[RPBE on rescaled r²SCAN geometries] W (space group #229), free-standing 0.43 nm diameter [110] nanowire, periodic cell of 4 atoms, current parallel to the wire, at 300 K (remark: not checked against measurements): ballistic conductance (Fermi level shifted by -0.2 eV) = 3.04 G₀, ballistic conductance (Fermi level shifted by -0.1 eV) = 3.00 G₀, ballistic conductance (Fermi level shifted by +0.1 eV) = 3.15 G₀, ballistic conductance (Fermi level shifted by +0.2 eV) = 3.88 G₀
[RPBE on rescaled r²SCAN geometries] ZrN (space group #225), free-standing 0.81 nm diameter [110] nanowire, periodic Zr7N7 cell of 14 atoms, current parallel to the wire, at 300 K (remark: not checked against measurements): ballistic conductance (Fermi level shifted by -0.2 eV) = 2.91 G₀, ballistic conductance (Fermi level shifted by -0.1 eV) = 2.89 G₀, ballistic conductance (Fermi level shifted by +0.1 eV) = 1.62 G₀, ballistic conductance (Fermi level shifted by +0.2 eV) = 2.39 G₀
[RPBE on rescaled PBEsol geometries] Co (space group Fm-3m), free-standing 0.73 nm diameter [100] nanowire, 14 atoms per repeat, 300 K, current along the wire (remark: not checked against measurements): ballistic conductance (Fermi level shifted by -0.2 eV) = 8.07 G₀, ballistic conductance (Fermi level shifted by -0.1 eV) = 6.47 G₀, ballistic conductance (Fermi level shifted by +0.1 eV) = 5.26 G₀, ballistic conductance (Fermi level shifted by +0.2 eV) = 6.84 G₀
[PBEsol on rescaled r²SCAN geometries] PtSi (space group #62), free-standing 0.57 nm diameter [010] nanowire, periodic Pt3Si3 cell of 6 atoms, current parallel to the wire, at 300 K (remark: not checked against measurements; run without spin, though it may be magnetic): ballistic conductance = 3.11 G₀, ballistic conductance per cross-sectional area = 0.970 ×10¹⁵ S/m², ratio to the bulk's ballistic conductance per area = 2.23, ratio to the bulk's conductivity (at the same constant relaxation time) = 1.78
[r2SCAN] ScAl3 (space group #221), free-standing 0.78 nm diameter [110] nanowire, periodic Al12Sc4 cell of 16 atoms, current parallel to the wire, at 300 K (remark: not checked against measurements; magnetic here, unlike the bulk, perhaps spuriously; functionals differ widely on its moments; its moments gain little, and may vanish with more k-points): ballistic conductance (Fermi level shifted by -0.2 eV) = 3.00 G₀, ballistic conductance (Fermi level shifted by -0.1 eV) = 3.66 G₀, ballistic conductance (Fermi level shifted by +0.1 eV) = 4.80 G₀, ballistic conductance (Fermi level shifted by +0.2 eV) = 4.75 G₀
[PBEsol + non-self-consistent spin-orbit coupling on rescaled r²SCAN geometries] TaAs (space group #109), free-standing 0.8 nm diameter [100] nanowire, periodic Ta5As5 cell of 10 atoms, current parallel to the wire, at 300 K (remark: not checked against measurements): ballistic conductance = 2.02 G₀, ballistic conductance per cross-sectional area = 0.313 ×10¹⁵ S/m², ratio to the bulk's ballistic conductance per area = 9.50, ratio to the bulk's conductivity (at the same constant relaxation time) = 14.6
[r2SCAN] AlNi (space group #221), free-standing 1.29 nm diameter [100] nanowire, periodic Al16Ni16 cell of 32 atoms, current parallel to the wire, at 300 K (remark: not checked against measurements): ballistic conductance = 15.1 G₀, ballistic conductance per cross-sectional area = 0.895 ×10¹⁵ S/m², ratio to the bulk's ballistic conductance per area = 0.906, ratio to the bulk's conductivity (at the same constant relaxation time) = 0.585
[RPBE on rescaled r²SCAN geometries] CuAl2 (space group I4/mcm), free-standing 0.95 nm diameter [110] nanowire, 42 atoms per repeat, as Al28Cu14, 300 K, current along the wire (remark: not checked against measurements): ballistic conductance (Fermi level shifted by -0.2 eV) = 4.32 G₀, ballistic conductance (Fermi level shifted by -0.1 eV) = 4.67 G₀, ballistic conductance (Fermi level shifted by +0.1 eV) = 3.99 G₀, ballistic conductance (Fermi level shifted by +0.2 eV) = 3.58 G₀
[RPBE on rescaled r²SCAN geometries] RhSi (space group #198), free-standing 0.75 nm diameter [111] nanowire, periodic Rh14Si14 cell of 28 atoms, current parallel to the wire, at 300 K (remark: not checked against measurements; partly reconstructed from the ideal cut): ballistic conductance (Fermi level shifted by -0.2 eV) = 1.46 G₀, ballistic conductance (Fermi level shifted by -0.1 eV) = 0.903 G₀, ballistic conductance (Fermi level shifted by +0.1 eV) = 0.657 G₀, ballistic conductance (Fermi level shifted by +0.2 eV) = 0.259 G₀
[PBEsol + non-self-consistent spin-orbit coupling on rescaled r²SCAN geometries] NbAs (space group I41md), free-standing 1.25 nm diameter [100] nanowire, 24 atoms per repeat, as Nb12As12, 300 K, current along the wire (remark: not checked against measurements; partly reconstructed from the ideal cut; functionals differ widely on its moments; its moments gain little, and may vanish with more k-points): ballistic conductance = 3.75 G₀, ballistic conductance per cross-sectional area = 0.241 ×10¹⁵ S/m², ratio to the bulk's ballistic conductance per area = 5.19, ratio to the bulk's conductivity (at the same constant relaxation time) = 2.02
[PBEsol on rescaled r²SCAN geometries] AlIr (space group #221), free-standing 0.98 nm diameter [110] nanowire, periodic Al12Ir12 cell of 24 atoms, current parallel to the wire, at 300 K (remark: not checked against measurements): ballistic conductance (Fermi level shifted by -0.2 eV) = 7.32 G₀, ballistic conductance (Fermi level shifted by -0.1 eV) = 6.24 G₀, ballistic conductance (Fermi level shifted by +0.1 eV) = 9.05 G₀, ballistic conductance (Fermi level shifted by +0.2 eV) = 7.24 G₀
[PBEsol on rescaled r²SCAN geometries] WSi2 (space group #139), free-standing 1.26 nm diameter [110] nanowire, periodic W14Si28 cell of 42 atoms, current parallel to the wire, at 300 K (remark: not checked against measurements; functionals differ widely on its moments; its moments gain little, and may vanish with more k-points; the k-mesh may miscount a channel; very sensitive to the Fermi level): ballistic conductance = 3.06 G₀, ballistic conductance per cross-sectional area = 0.192 ×10¹⁵ S/m², ratio to the bulk's ballistic conductance per area = 1.39, ratio to the bulk's conductivity (at the same constant relaxation time) = 0.241
[PBEsol on rescaled r²SCAN geometries] Au (space group #225), free-standing 1.31 nm diameter [111] nanowire, periodic cell of 55 atoms, current parallel to the wire, at 300 K (remark: not checked against measurements): ballistic conductance = 12.6 G₀, ballistic conductance per cross-sectional area = 0.738 ×10¹⁵ S/m², ratio to the bulk's ballistic conductance per area = 0.862, ratio to the bulk's conductivity (at the same constant relaxation time) = 0.493
[PBEsol on rescaled r²SCAN geometries] Ru (space group #194), free-standing 0.47 nm diameter [10-10] nanowire, periodic cell of 6 atoms, current parallel to the wire, at 300 K (remark: not checked against measurements): ballistic conductance = 2.97 G₀, ballistic conductance per cross-sectional area = 1.34 ×10¹⁵ S/m², ratio to the bulk's ballistic conductance per area = 0.948, ratio to the bulk's conductivity (at the same constant relaxation time) = 0.480, share of the ballistic conductance in the majority spin channel = 33 %
[RPBE on rescaled r²SCAN geometries] Al (space group #225), free-standing 1.27 nm diameter [100] nanowire, periodic cell of 32 atoms, current parallel to the wire, at 300 K (remark: not checked against measurements): ballistic conductance = 22.4 G₀, ballistic conductance per cross-sectional area = 1.31 ×10¹⁵ S/m², ratio to the bulk's ballistic conductance per area = 0.859, ratio to the bulk's conductivity (at the same constant relaxation time) = 0.599
[PBEsol on rescaled r²SCAN geometries] RuSi (space group #221), free-standing 0.48 nm diameter [110] nanowire, periodic Ru3Si3 cell of 6 atoms, current parallel to the wire, at 300 K (remark: not checked against measurements): ballistic conductance (Fermi level shifted by -0.2 eV) = 2.91 G₀, ballistic conductance (Fermi level shifted by -0.1 eV) = 1.57 G₀, ballistic conductance (Fermi level shifted by +0.1 eV) = 1.06 G₀, ballistic conductance (Fermi level shifted by +0.2 eV) = 1.30 G₀